Task: estimate the r²SCAN+D4 result for InSiS3 in P-31m.
Answer: computed Eg 1.69 eV